DFT (r2SCAN) gives Fe6ZnGe (P4/mmm) (-1.6% biaxial strain in the (001) plane) a volume per atom of 11.9 Å^3/atom.

DFT (PBEsol) predicts that CoNiSc3Zn (I4/mmm, no. 139) has a DOS near E_F (about ±0.4 eV) of 0.674 states/eV per atom, a Hill-averaged shear modulus G_H of 45.28 GPa, a VRH Young's modulus of 119.1 GPa, a maximum zone-centre vibrational frequency of the computational cell of 283.1 cm^-1, a mixing energy relative to Sc3Co2Zn and Sc3Ni2Zn in the P4/mmm structure of 3.498 meV atom⁻¹ and a Poisson's ratio ν_H in the Hill approximation of 0.315.

DFT (PBEsol) predicts that ordered Hg0.6Zn0.4Te (I-4m2, no. 119) (uniaxial [001] strain of +1.2%) (remark: without LO-TO splitting) has a highest optical phonon frequency at Γ of 179 cm^-1.

r2SCAN+D3(BJ) predicts that O8PtSSe (Cm, no. 8) ((010) in-plane biaxial strain of -1.6%) has a unit cell dimension a of 9.608 Å, a b-axis length of 6.892 Å, a cell parameter along the c axis of 4.579 Å, a density of 4.845 g/cm³, a ⟨d_NN⟩ of 1.606 Å and a distance from oxygen to the closest atom in its first coordination shell of 1.415 Å.

hybrid DFT (HSE06) gives ordered Be2Si0.5Ge0.5 (R-3m, no. 166) (remark: doubtful: it includes the strain energy of another functional's geometry) a formation energy from the elements of 0.24 eV per atom.

HISS predicts that Co2Ni2Ru (R-3m, no. 166) has a calculated bandgap of 0.00 eV.

hybrid DFT (HSE06) gives ordered GaMo0.5W0.5O4F (P-4m2, no. 115) (uniaxial [100] strain of +1.6%) a cell parameter along the c axis of 4.007 Å, a density of 5.227 g/cm³, a ⟨d_NN⟩ of 1.808 Å, a distance from fluorine to the closest atom in its first coordination shell of 1.939 Å, a d_max from F to its first coordination shell of 2.069 Å and a mean transverse strain ε_trans of -0.501 %.

DFT (r2SCAN) gives Cl4CuLi3 (R3m, no. 160) a formation energy from the elements of -1.69 eV per atom.